At the RPBE against the same mixture level, δ-dinickel silicide (compare: mixture) shows an energy in RPBE above the mixture of its competing phases of -40 meV per atom.

According to RPBE against the same mixture, Er3Pt2 (P-3m1) (compare: mixture) has an energy in RPBE above the mixture of its competing phases of 29 meV per atom.

According to RPBE against the same mixture, Hf5GaGe3 (P63/mcm) (compare: mixture) has an energy in RPBE above the mixture of its competing phases of 41 meV per atom.

At the RPBE against the same mixture level, the Ba-Ni-Sn compound BaNiSn₃ (I4mm) (compare: mixture) shows an energy in RPBE above the mixture of its competing phases of -14 meV per atom.

According to RPBE against the same mixture, K4PbF6 (R-3c) (compare: mixture) has an energy in RPBE above the mixture of its competing phases of 26 meV per atom.

According to RPBE against the same mixture, yttrium nitride (Y₈N₇) (Fm3̄m) (compare: mixture) has an energy in RPBE above the mixture of its competing phases of 10 meV per atom.

At the RPBE against the same mixture level, the Y-Ti-Rh compound YTi₆Rh₃ (Cmcm) (compare: mixture) shows an energy in RPBE above the mixture of its competing phases of 19 meV per atom.

According to RPBE against the same mixture, silver telluride (Ag₃Te₂) (P4/nmm) (compare: mixture) has an energy in RPBE above the mixture of its competing phases of 65 meV per atom.

According to RPBE against the same mixture, gallium hafnium nitride (GaHf₁₁N₁₂) (P6̄m2) (compare: mixture) has an energy in RPBE above the mixture of its competing phases of 62 meV per atom.

According to RPBE against the same mixture, Lu4Pd3 (I4/mmm) (compare: mixture) has an energy in RPBE above the mixture of its competing phases of 36 meV per atom.

According to RPBE against the same mixture, tungsten cobalt phosphide (WCoP) (Pnma) (compare: mixture) has an energy in RPBE above the mixture of its competing phases of -10 meV per atom.

According to RPBE against the same mixture, dysprosium nickel silicide (Dy₆Ni₁₆Si₇) (Fm3̄m) (compare: mixture) has an energy in RPBE above the mixture of its competing phases of 29 meV per atom.

At the RPBE against the same mixture level, TiGeSe (P4/nmm) (compare: mixture) shows an energy in RPBE above the mixture of its competing phases of 71 meV per atom.

According to RPBE against the same mixture, spinel MgRh₂O₄ (compare: mixture) has an energy in RPBE above the mixture of its competing phases of -37 meV per atom.

According to RPBE against the same mixture, LiBaHTe (P3m1) (compare: mixture) has an energy in RPBE above the mixture of its competing phases of 29 meV per atom.